{"formula": "AlN(0001), with NH2 on three in four of the top Al atoms and NH3 on the rest, then modified (NH2 replaced by F: 1.0 per nm²)", "case": "recoil ejection of F from the surface, F atom 0.80 Å below the topmost atom, with 1 F-Al bond to the surface, recoil along the outward surface normal, 1.00 nm² cell, 0 K", "xc": "r2SCAN", "F–Al distance (bond to the surface, before recoil) [angstrom]": 1.73, "pre-recoil Bader charge Q_B of the F that receives the kick [e]": -0.88, "average QTAIM charge of the Al atoms directly bonded to it before the impulse [e]": 2.42}
{"formula": "F/Al(100) at a coverage of 6.3 atoms/nm²", "case": "recoil ejection of F from the surface, F recoil perpendicular to and away from the surface, outermost site, 1 F–Al surface bond, cell area 1.27 nm², 0 K", "xc": "r2SCAN", "F–Al distance (bond to the surface, before recoil) [angstrom]": 1.64, "pre-recoil Bader charge Q_B of the F that receives the kick [e]": -0.84, "average QTAIM charge of the Al atoms directly bonded to it before the impulse [e]": 2.55}